First-principles data

Q: What does r2SCAN meta-GGA give for the (001) orthorhombic HfZn2Ga2 surface (space group Cmcm, #63) (d_slab = 7.7 Å)?
A: The nearest-neighbor distance averaged over all atoms is 2.629 Å, the distance between the top and bottom atomic planes of the slab is 6.204 Å and the separation of the closest pair of atoms is 2.511 Å.

Q: What does r2SCAN meta-GGA give for the (11-20) rhombohedral AgTlO2 surface (space group R-3m, #166) (d_slab = 12.0 Å)?
A: The nearest-neighbor distance averaged over all atoms is 2.102 Å, the distance between the top and bottom atomic planes of the slab is 10.26 Å and the separation of the closest pair of atoms is 2.053 Å.

Task: estimate the r2SCAN meta-GGA result for the (10-10) surface of Nb2Co3Al (space group P63/mmc) (8.4 Å film).
Answer: nearest-neighbor distance averaged over all atoms 2.387 Å, distance between the top and bottom atomic planes of the slab 7.099 Å and separation of the closest pair of atoms 2.145 Å

Q: What does r2SCAN meta-GGA give for the (001) tetragonal La2AsSe surface (space group I41/amd, #141) (d_slab = 12.1 Å)?
A: The nearest-neighbor distance averaged over all atoms is 3.001 Å, the distance between the top and bottom atomic planes of the slab is 9.360 Å and the separation of the closest pair of atoms is 2.917 Å.